DFT results

At the B1WC level, rhombohedral SnSi3 (R3m) (-0.8% biaxial strain in the (0001) plane) shows a computed smallest direct gap of 1.212 eV.

At the MS0 level, wolframite-type InVO4 (P2/c) shows a computed smallest direct gap of 2.122 eV.